Simulation summary

Pt<sub>4</sub>RhV<sub>5</sub> in P4/mmm, (101) surface, 10.6 Å thin film by r2SCAN+SOC (remark: doubtful: it includes the strain energy of another functional's geometry) -> surface energy 2.74 J/m²
U2PN2(10-11) surface in No. 164, 8.7 Å thick by DFT-LDA (remark: doubtful) -> surface energy 2.31 J/m²
CoSi<sub>2</sub>Ti<sub>3</sub> in Pnnm, (001) surface, 11.2 Å thin film by HSE (remark: doubtful: it includes the strain energy of another functional's geometry) -> surface energy 2.66 J/m²
IrSr<sub>2</sub>Zn in R3m, (11-20) surface, 6.5 Å thin film by r2SCAN+SOC (remark: doubtful: it includes the strain energy of another functional's geometry) -> surface energy 0.78 J/m²
B<sub>2</sub>CIr<sub>2</sub>La in I4/mmm, (100) surface, 3.8 Å thin film by rev-vdW-DF2 (remark: doubtful: it includes the strain energy of another functional's geometry) -> surface energy 2.31 J/m²
MgBeSe2 in Cm, (010) surface, 3.8 Å film by HSE -> surface energy 0.32 J/m²
AgSeY<sub>2</sub> in Cmcm, (001) surface, 8.3 Å thin film by GGA-PBEsol -> surface energy 1.13 J/m²
Sr2Ag2In in C2/c, (100) surface, 15.4 Å film by GGA-PBEsol -> surface energy 0.63 J/m²